Calculated properties

When the (100) surface of tetragonal Sr-Rh-Ga compound SrRh2Ga2 (No. 129) (film 6.5 angstroms in thickness) is calculated with r2SCAN, the average nearest-neighbor distance is 2.580 angstrom, the film thickness (nucleus to nucleus) is 4.373 angstrom and the shortest nearest-neighbor distance is 2.418 angstrom.
We ran HSE12 on the (110) surface of tetragonal Nb-Mo-Cr compound Nb4Mo3Cr (No. 123) (film 11.2 angstroms in thickness) (remark: doubtful: it includes the strain energy of another functional's geometry) and found that its γ_surf is 2.92 J/m^2.
When the point defect Se_I in cubic I1 O1 Rb3 (No. 221) (1-in-8 replacement) is calculated with r²SCAN+D4, the net μ_spin per cell is 1 μB and the highest spin moment of any atom is 0.138 μB.
We ran r2SCAN on a neutral Sb vacancy (site 3 of 4) in In3Al3P2Sb4 (P1) (24-atom cell) and found that its average outward movement of the atoms coordinating the defect site is -0.448 angstrom and its maximum host-atom displacement is 1.266 angstrom.
When the (010) surface of monoclinic Br1 Cl4 Na5 (No. 12) (film 6.0 angstroms in thickness) is calculated with PBEsol, the E_vac − E_VBM is 5.93 eV.
When the point defect V_Mg^× in monoclinic magnesium manganese selenide Mg2MnSe3 (No. 8) (periodic cell with 30 atoms) is calculated with HSE06 (remark: not the ground state), the computed maximum gap around the Fermi energy is 2.185 eV, the net μ_spin per cell is 23 μB and the highest spin moment of any atom is 4.448 μB.
We ran HSE06 on orthorhombic Cr-Pd-Pt compound Cr2Pd3Pt3 (No. 69) (remark: doubtful: it includes the strain energy of another functional's geometry) and found that its ΔEf is -0.29 eV atom⁻¹.
When cubic cadmium lead sulfide CdPb3S4 (No. 221) is calculated with HSE06 (remark: doubtful: it includes the strain energy of another functional's geometry), the ΔEf is -0.51 eV atom⁻¹.
When a neutral S-on-W antisite (next to 6 Se) in W3MoS2Se6 (Cm) (24-atom cell) is calculated with rVV10 (remark: doubtful), the net μ_spin per cell is 0.131 μB and the highest spin moment of any atom is 0.050 μB.
When Zr6CuBi2 (P-62m) is calculated with PBEsol, the DOS near EF (about ±0.4 eV) is 0.843 states/eV per atom.
We ran HSE06 on the (11-20) surface of rhombohedral vanadium tantalum niobium carbide VTa2NbC4 (No. 160) (film 6.2 angstroms in thickness) and found that its DOS near EF (about ±0.2 eV) is 0.308 states/eV per atom.
We ran PBEsol on orthorhombic C1 N1 S1 Tl1 (No. 57) and found that its volume per atom is 20.4 Å³ per atom.